compound, case, method, remark, result
conversion of H2O and Si(OH)3(SiH3) to Si(OH)4 and SiH4 in an aqueous medium, "undissociated molecules at 1 mol/L in pure water, no explicit solvent", ωB97M-V/SMD//B3LYP-D4, checked against only a few measurements, ΔG of reaction (25 °C) -129.6 kJ/mol; reaction electronic energy -115.5 kJ/mol
conversion of HF and SiH2F(SiH3) to SiH2F2 and SiH4 in an aqueous medium, "undissociated molecules at 1 mol/L in pure water, no explicit solvent", ωB97M-V/C-PCM//B3LYP-D4, checked against only a few measurements, ΔG of reaction (25 °C) -149.1 kJ/mol
the aqueous reaction H3PO4 + Si(OSiH3)4 → Si(OSiH3)3(OP(O)(OH)2) + SiH3(OH), "undissociated molecules at 1 mol/L in pure water, no explicit solvent", ωB97M-V/C-PCM//B3LYP-D4, checked against only a few measurements, ΔG of reaction (25 °C) 19.3 kJ/mol
conversion of HF and SiH(SiH3)(OSiH3)2 to SiF(SiH3)(OSiH3)2 and H2 in an aqueous medium, "undissociated molecules at 1 mol/L in pure water, no explicit solvent", PBE0-D3(BJ)/SMD//B3LYP-D4, checked against only a few measurements; the continuum hydrates HF too weakly, ΔG of reaction (25 °C) -116.8 kJ/mol
conversion of HF and Si(NH2)2(NHSiH3)2 to NH3 and SiF(NH2)(NHSiH3)2 in an aqueous medium, "undissociated molecules at 1 mol/L in pure water, no explicit solvent", r2SCAN-D4/SMD//B3LYP-D4, checked against only a few measurements; the continuum hydrates HF too weakly, ΔG of reaction (25 °C) -96.0 kJ/mol
conversion of HBr + Sn(OH)3(OSn(OH)3) to SnBr(OH)3 + Sn(OH)4 in water, "undissociated molecules at 1 mol/L in pure water, no explicit solvent", DLPNO-CCSD(T)/CBS//B3LYP-D4 plus ωB97M-V/SMD solvation, checked against only a few measurements, ΔG of reaction (25 °C) -73.4 kJ/mol
the aqueous reaction CH3C(O)OOH + Ge(OH)3(SiH3) → CH3COOH + Ge(OH)3(OSiH3), "undissociated molecules at 1 mol/L in pure water, no explicit solvent", DLPNO-CCSD(T)/CBS//B3LYP-D4 plus ωB97M-V/SMD solvation, checked against only a few measurements, ΔG of reaction (25 °C) -455.0 kJ/mol
aqueous reaction H2O2 + H14Si9 (SMILES [SiH2]1[SiH]2[SiH2][SiH]3[SiH2][SiH]1[SiH2][SiH]3[SiH2]2) → H2O + H14OSi9 (SMILES O1[SiH]2[SiH2][SiH]3[SiH2][SiH]1[SiH2][SiH]([SiH2]2)[SiH2]3), "undissociated molecules at 1 mol/L in pure water, no explicit solvent", DLPNO-CCSD(T)/CBS//B3LYP-D4 plus ωB97M-V/SMD solvation, checked against only a few measurements, ΔG of reaction (25 °C) -475.1 kJ/mol
conversion of HF and Ge(OH)3(OSiH3) to SiH3(OH) and GeF(OH)3 in an aqueous medium, "undissociated molecules at 1 mol/L in pure water, no explicit solvent", DLPNO-CCSD(T)/CBS//B3LYP-D4 plus ωB97M-V/SMD solvation, checked against only a few measurements; the continuum hydrates HF too weakly, ΔG of reaction (25 °C) -17.1 kJ/mol
the aqueous reaction H2O + Si(OH)3(OSiF2(OSi(OH)3)) → Si(OH)4 + Si(OH)3(OSiF2(OH)), "undissociated molecules at 1 mol/L in pure water, no explicit solvent", DLPNO-CCSD(T)/CBS//B3LYP-D4 plus ωB97M-V/SMD solvation, checked against only a few measurements, ΔG of reaction (25 °C) 5.0 kJ/mol
the aqueous reaction HF + H8O12Si4 (SMILES O[Si]1(O)O[Si](O)(O)O[Si](O)(O)O[Si](O)(O)O1) → Si(OH)3(OSi(OH)2(OSi(OH)2(OSiF(OH)2))), "undissociated molecules at 1 mol/L in pure water, no explicit solvent", ωB97M-V/C-PCM//B3LYP-D4, checked against only a few measurements, ΔG of reaction (25 °C) -13.0 kJ/mol
reaction of H3PO4 with Ti(OH)3(OHf(OH)3) in aqueous solution to form P(O)(OH)2(OHf(OH)3) and Ti(OH)4, "undissociated molecules at 1 mol/L in pure water, no explicit solvent", PBE0-D3(BJ)/SMD//B3LYP-D4, checked against only a few measurements, ΔG of reaction (25 °C) -11.1 kJ/mol
aqueous reaction HF + H14OSi9 (SMILES O[Si]12[SiH2][SiH]3[SiH2][SiH]([SiH2][SiH]1[SiH2]3)[SiH2]2) → H15FOSi9 (SMILES O[Si]1(F)[SiH2][SiH]2[SiH2][SiH2][SiH2][SiH]([SiH2]2)[SiH2]1), "undissociated molecules at 1 mol/L in pure water, no explicit solvent", DLPNO-CCSD(T)/CBS//B3LYP-D4 plus ωB97M-V/SMD solvation, checked against only a few measurements; the continuum hydrates HF too weakly, ΔG of reaction (25 °C) -96.8 kJ/mol
aqueous reaction H2O + H16Si10 (SMILES [SiH2]1[SiH]2[SiH2][SiH]3[SiH2][SiH]1[SiH2][SiH]([SiH2]2)[SiH2]3) → H18OSi10 (SMILES O[SiH]1[SiH2][SiH]2[SiH2][SiH]([SiH3])[SiH2][SiH]([SiH2]1)[SiH2]2), "undissociated molecules at 1 mol/L in pure water, no explicit solvent", LC-ωPBE-D3(BJ)/SMD//B3LYP-D4, checked against only a few measurements, ΔG of reaction (25 °C) -3.9 kJ/mol
conversion of NH2OH and Si(OH)2(GeH3)2 to Si(OH)2(GeH3)(ONH2) and GeH4 in an aqueous medium, "undissociated molecules at 1 mol/L in pure water, no explicit solvent", DLPNO-CCSD(T)/CBS//B3LYP-D4 plus ωB97M-V/SMD solvation, checked against only a few measurements, ΔG of reaction (25 °C) -93.5 kJ/mol
conversion of H2O2 + Nb(O)(OH)2(NHNb(O)(OH)2) to Nb(O)(OH)2(NH2) + Nb(O)(OH)2(OOH) in water, "undissociated molecules at 1 mol/L in pure water, no explicit solvent", LC-ωPBE-D3(BJ)/SMD//B3LYP-D4, checked against only a few measurements, ΔG of reaction (25 °C) -49.8 kJ/mol